{"compound": "ScZr2Fe4Ge4", "space_group": "Immm", "method": "r2SCAN meta-GGA", "minimum Fe–Ge interatomic distance [Å]": 2.42, "minimum Zr–Ge interatomic distance [Å]": 2.82, "minimum Sc–Ge interatomic distance [Å]": 2.85}